First-principles data

Formula; System; Method; Remark; Initial-state O 1s binding-energy shift (relative to its element's mean in the defect-free film) [eV]; Initial-state O 1s binding-energy shift (relative to the same atom without the defect) [eV]
reduced-density amorphous InGaZnO4 (ρ = 5.53 g cm⁻³); "O atom (bonded to 1 In and 2 Ga; 3.79 Å from the defect) at an O vacancy holding two H (charge +2; as one H on metal and a hydroxyl; the missing O was bonded to 2 In, 1 Ga and 1 Zn; nearest metals Ga at 1.7 Å, Zn at 2.0 Å, In at 2.6 Å, In at 2.9 Å and Ga at 3.1 Å)"; r²SCAN; "not checked against measurements; a learned potential made the glass; without the cell's charged background, about 0.2 eV higher per unit of positive charge; with the core hole its sign may differ"; -0.24; -0.14